Simulation summary

AM05 predicts that Sb4AlP2As3 in #119 (remark: doubtful: it includes the strain energy of another functional's geometry) has a formation energy per atom of 0.25 eV atom⁻¹. DFT (PBE) gives CuAl5 intermetallic in #167 (remark: doubtful) a N(E) within ~0.4 eV of E_F of 0.438 states/eV per atom.